DFT results

Ti3VO8 (Immm), +1.5% isotropic strain within the (100) plane by SevenNet-0 (machine-learned potential) => average volume per atom 10.8 A^3/atom
ZrPd6Ga (Amm2), +0.5% isotropic strain within the (001) plane by r2SCAN meta-GGA => average volume per atom 15.5 A^3/atom
Ti3C2 (P-3m1) by DFT (PBEsol) => average volume per atom 11.8 A^3/atom
K2ZnGeSe4 (P4/nbm) by r2SCAN meta-GGA => average volume per atom 26.4 A^3/atom
In2Al5P6As (R3m), +1.5% isotropic strain within the (11-20) plane by HSE06 hybrid DFT => average volume per atom 22.7 A^3/atom
Cs6GaBAs4 (C2) by PET-MAD-S 1.6+D3(BJ) (machine-learned potential) => average volume per atom 41.5 A^3/atom
Mn2FeGa3 (P4/mmm) by DFT (PBEsol) => average volume per atom 12.6 A^3/atom
Co2In (P6_3/mmc) by r2SCAN meta-GGA => average volume per atom 14.4 A^3/atom